First-principles data

Calculations on Y3Ru2Ni (P4/mmm) (+1% biaxial strain in the (110) plane) with DFT-r2SCAN yield a lowest zone-center optical phonon frequency (negative if imaginary) of 63.35 cm-1.

Calculations on ordered Al₀.₅Ga₀.₅N (#160) (-0.8% isotropic strain within the (0001) plane) with DFT-PBEsol yield a total energy per atom referenced to zero strain of 2.058 meV atom⁻¹ and a ⟨σ_∥⟩ (tension positive) of -3.818 GPa.

With DFT-PBEsol, we obtain for SbB3P2As2 (P3m1) a B_0 of 94 GPa.

Calculations on Nb₂B (#166) with RPA@r2SCAN yield a heat of formation of -0.3 eV/atom.

Calculations on TlInSeBr₆ (#82) with DFT-PBEsol (remark: doubtful: two programs disagree under PBEsol) yield a hole conductivity effective mass (directional harmonic mean) of 1.203 mₑ.

Calculations on YScAg₂ (#123) with DFT-r2SCAN yield a mass density of 6.642 g cm⁻³, a mean distance to the closest neighbouring atom of 3.000 Å, an a-axis lattice constant of 3.518 Å, a cell parameter along the c axis of 7.063 Å and a mean distance between the silver site and the 13 closest atoms of 3.205 Å.

With PET-OMAD-S (machine-learned potential), we obtain for pilsenite (Bi₄Te₃) a single-crystal elastic constant C44 of 31.16 GPa, a Poisson's ratio from the Hill-averaged bulk and shear moduli of 0.306, a longitudinal wave speed c_L in a polycrystal of 2.546 km/s, a v_t (polycrystal) of 1.346 km/s and a θ_D^el of 138.8 K.

Calculations on SrCa5O6 (C2/m) (-1% biaxial strain in the (001) plane) with DFT-r2SCAN yield a lowest zone-center optical phonon frequency (negative if imaginary) of 156.9 cm-1, a mean electronic dielectric constant ε_∞ of 3.535 and a directionally averaged long-wavelength refractive index of 1.880.

With DFT-HSE06, we obtain for In2Ga5P3As4 (R3m) a heat of formation of -0.4 eV/atom.

With DFT-PBEsol, we obtain for Cu₄TiTe₄ (#121) a lowest zone-center optical phonon frequency (negative if imaginary) of 61.76 cm-1.

Calculations on Y₂B₂O₄SeS (#8) with DFT-PBEsol yield a Voigt–Reuss–Hill shear modulus of 18.57 GPa, a Young's modulus (Voigt–Reuss–Hill average) of 50.45 GPa, a highest zone-center phonon frequency of the computed cell of 1481 cm-1, a ΔE_mix vs. Cmc21 YBO₂Se and Cmc21 YBO₂S of 5.659 meV atom⁻¹, a Poisson's ratio from the Hill-averaged bulk and shear moduli of 0.359 and a longitudinal wave speed c_L in a polycrystal of 5.023 km/s.

Calculations on rock-salt InN (Fm-3m) (-2.4% biaxial strain in the (110) plane) with PET-OMAD-S (machine-learned potential) yield a total energy per atom referenced to zero strain of 16.85 meV atom⁻¹ and a ⟨σ_∥⟩ (tension positive) of -9.128 GPa.